DFT results

| crystal | symmetry | system | functional | remark | highest zone-center phonon [cm-1] |
|---|---|---|---|---|---|
| CsIrTe2 | R-3m | +0.75% uniaxial strain along [0001] | r2SCAN+D3(BJ)-ATM | without LO-TO splitting | 175 |
| AgNaRb2S4Ti | C222, no. 21 | - | MACE-MPA-0+D3(BJ) (machine-learned potential) | without LO-TO splitting | 395 |
| Ti2ZrS4Se2 | P3m1 | on the lattice of Hf2ZrS4Se2 | r2SCAN+D3(BJ) | without LO-TO splitting | 333 |
| 1T-germanium diiodide | - | (0001)-plane biaxial strain: +0.75% | rVV10 | without LO-TO splitting | 159 |
| O8Si3Sn | Pmmm, no. 47 | - | DFT (r2SCAN) | without LO-TO splitting | 973 |
| AgAuO2 | Cmcm | - | SevenNet-0 (machine-learned potential) | without LO-TO splitting | 494 |
| MgFeO2 | P4/mmm | - | MACE-MPA-0 (machine-learned potential) | without LO-TO splitting | 339 |
| Ga4C3 | R-3m | +1.6% biaxial strain in the (0001) plane | DFT (r2SCAN) | without LO-TO splitting | 689 |
| CCaNi | P4_2/mmc, no. 131 | - | HSE12s | without LO-TO splitting | 816 |
| LuScV2O8 | I-4m2 | - | HISS | without LO-TO splitting | 997 |
| AlScZr | P4/nmm, no. 129 | - | hybrid DFT (HSE06) | without LO-TO splitting | 294 |
| Ba2Ca7SrZn2 | I4mm, no. 107 | - | DFT (r2SCAN) | without LO-TO splitting | 170 |
| Sr2PdPtCd6 | Amm2 | - | PET-OMAD-S (machine-learned potential) | without LO-TO splitting | 175 |
| O6ScSr2Ta | P4/mmm, no. 123 | - | DFT (PBEsol) | without LO-TO splitting | 845 |
| aluminium niobate | P2/c, no. 13 | - | r2SCAN+D3(BJ)-ATM | without LO-TO splitting | 852 |
| Ca4Au2SbP | P2/m | - | PET-OMat-S (machine-learned potential) | without LO-TO splitting | 225 |
| AgF6KZr | P312, no. 149 | at 5 gigapascals | DFT (r2SCAN) | without LO-TO splitting | 591 |
| CsRb2PF6 | R3 | - | DFT (r2SCAN) | without LO-TO splitting | 681 |
| B7NP6 | I-4m2, no. 119 | -3.6% [001] uniaxial strain | DFT (PBEsol) | without LO-TO splitting | 875 |
| S6Te2Zr | C2/m, no. 12 | (001)-plane biaxial strain: -3% | r2SCAN+D3(BJ) | without LO-TO splitting | 321 |
| AlInMgSc | Pmmm, no. 47 | - | hybrid DFT (HSE06) | without LO-TO splitting | 287 |
| Cd3ZnO4 | Pm | +1.8% shear strain between [001] and [010] | PET-OMAD-S (machine-learned potential) | without LO-TO splitting | 495 |
| Cu2Ir | Immm, no. 71 | - | MACE-MPA-0 (machine-learned potential) | without LO-TO splitting | 188 |
| SnTaV | Imma, no. 74 | using the TaVGa cell parameters | MACE-MPA-0 (machine-learned potential) | without LO-TO splitting | 462 |
| Co2Cu2NiPt | P4/mmm, no. 123 | (001)-plane biaxial strain: +1% | SevenNet-l3i5 (machine-learned potential) | without LO-TO splitting | 304 |
| MgNiPdSc | F-43m, no. 216 | - | DFT (PBEsol) | without LO-TO splitting | 290 |
| Sc2GeSe | P63/mmc | - | hybrid DFT (HSE06) | without LO-TO splitting | 306 |
| L12 FeCu3 | Pm-3m | - | SevenNet-0 (machine-learned potential) | not the ground state; without LO-TO splitting | 209 |
| BaMnO6W | P312, no. 149 | -1% [11-20] uniaxial strain | hybrid DFT (HSE06) | without LO-TO splitting | 824 |
| HgMgTe4Zn2 | P-4m2, no. 115 | - | HISS | without LO-TO splitting | 289 |
| C4MoSiV2 | P3m1, no. 156 | - | DFT (PBEsol) | without LO-TO splitting | 738 |
| Al5N3O3 | Pmm2, no. 25 | - | DFT (PBEsol) | without LO-TO splitting | 998 |